According to scalar-relativistic Hartree-Fock, the beryllium–lanthanum neutral-atom pair in isolation (lowest-lying state found, measured from the free-atom dissociation limit) (remark: not checked against measurements) has a V(r = 0.125 Å) of 10293.1 eV, a V(r = 0.15 Å) of 7510.9 eV, a V(r = 0.2 Å) of 4376.5 eV, a V(r = 0.25 Å) of 2726.2 eV, a V(r = 0.3 Å) of 1800.1 eV and a V(r = 0.35 Å) of 1255.2 eV.
At the r2SCAN meta-GGA level, H at an interstitial site complexed with a substitutional C atom in diamond cubic Si (charge +1, C3v symmetry, atom: the defect's C, with 1 H and 3 Si as neighbours) shows an Einstein wavenumber ν̃_E in the stiffest direction with the remaining atoms held fixed of 861 cm⁻¹, a single-atom vibrational frequency along the axis of intermediate stiffness with all other atoms frozen of 600 cm⁻¹ and a single-atom vibrational frequency in the softest direction with all other atoms frozen of 596 cm⁻¹.
At the r2SCAN-D4//PBE0-D3(BJ) level, the gas-phase reaction Sb(SiMe3)Cl2 → SbCl2 + SiMe3 shows a ΔH$_{diss}$(298 K) of the bond of 228.4 kJ mol⁻¹.
According to scalar-relativistic MP2, the aluminum–potassium neutral-atom pair in isolation (lowest electronic state found, unrestricted calculation) (remark: unlike r2SCAN's) has an excess of α over β electrons at an interatomic distance of 0.15 Å of 0.00, an excess of α over β electrons at an interatomic distance of 0.5 Å of 2, an excess of α over β electrons at an interatomic distance of 0.6 Å of 2, an excess of α over β electrons at an interatomic distance of 0.7 Å of 2 and an excess of α over β electrons at an interatomic distance of 0.8 Å of 2.
At the RPBE on r2SCAN+rVV10 geometries level, isolated W atom on a suspended pristine 1H-MoS$_2$ monolayer (remark: not checked against measurements; assumes that the spin changes freely; a lower state that displaces an atom of the sheet isn't counted) shows an E$_b$ for penetration through the sheet, from the most stable site of 3.11 eV.
At the rev-vdW-DF2 level, the reaction SiCl2* → SiCl* + Cl* on Si-terminated ZrSi2(021) (axes c < a < b) (remark: not checked against measurements) shows a reaction energy relative to isolated adsorbed species, without coadsorbate interactions of -0.87 eV.
At the ωB97M-V//ωB97X-D3(BJ) level, the gas-phase dissociative ionization e⁻ + Rh(allyl)(CO)2 → Rh(CO)2⁺ + allyl + 2 e⁻ (remark: not checked against measurements; a ground state's spin is unsure) shows a thermochemical threshold at 0 K of 10.91 eV.
According to r2SCAN meta-GGA, a Zn atom (bonded to 5 O; to 6 O without the defect; 2.51 Å from the defect) at an O vacancy (charge 0; the missing O was bonded to 1 In and 3 Zn; nearest metals In at 1.7 Å, Zn at 2.0 Å, Zn at 2.3 Å, Zn at 2.5 Å and Zn at 3.4 Å) in amorphous InGaZnO_x (In/Ga/Zn molar ratio 3/1/2) (remark: not checked against measurements; a learned potential made the glass; it may ionize in a larger cell; with the core hole its sign may differ) has a Zn 1s binding energy shift in the initial-state approximation, relative to the Zn mean in the pristine film of 0.02 eV and a change in the atom's initial-state Zn 1s binding energy on introducing the defect of 0.36 eV.
According to PBE0-D3(BJ)//ωB97X-D3(BJ), gaseous TiCl(NH2)2⁻ (triplet, anion of: diamidochlorotitanium) (remark: the singlet is spin-contaminated, so the true gap may differ much; a ground state's spin is unsure) has a S–T gap E$_{singlet}$ − E$_{triplet}$ (without ZPVE) of 0.19 eV.
According to ωB97M-V/SMD//B3LYP-D4, the aqueous cleavage of the Si-Cl bond of Si(OSiH3)(OH)2-Cl (a cluster model of SiO2 with leftover Cl) by F⁻ (3 additional explicit water molecules, 1 M etchant, associative mechanism) (remark: this method missed its lab check) has a contribution of the gas-phase electronic energy to Δ‡G at T = 25 °C of -123.1 kJ mol⁻¹, a continuum solvation correction ΔΔG_solv to the free-energy barrier at 25 °C of 72.0 kJ mol⁻¹, a ΔZPE‡ at 25 °C of 13.7 kJ mol⁻¹, a finite-temperature enthalpy correction to the Gibbs free energy barrier (without ZPVE) at 25 °C of -5.2 kJ mol⁻¹ and an entropy term (-TΔS) of the free energy barrier at 25 °C of 66.1 kJ mol⁻¹.
At the HSE06 hybrid DFT level, a Ga vacancy in zinc-blende GaP (space group F-43m, No. 216) (charge -2, spin 1/2, about C3v symmetry, nucleus: Ga with 4 P at 2.32 to 2.39 Å, 4.48 Å from the atom with the most spin, mean of 6 alike) (remark: the isotropic part lacks core polarization) shows a Fermi contact term for ⁶⁹Ga of -8.49 MHz and an axial hyperfine coupling constant b of ⁶⁹Ga (with A∥ = a + 2b) of -0.26 MHz.
According to r2SCAN+rVV10, HfO$_2$ in the orthorhombic Pbcn structure with 6.25% Pb on the cation sublattice and 3.12% charge-compensating vacancies on the O sublattice (cell and ions relaxed to zero stress, single Hf$_{30}$Pb$_2$O$_{62}$ SQS cell) has a Bader charge of Pb (average) of 1.37 e, a Bader charge of Hf (average) of 2.73 e and a Bader charge of O (average) of -1.36 e.